At the PBEsol level, WTiV2O8 in Cm shows a magnetic moment of 0.28 μB/atom.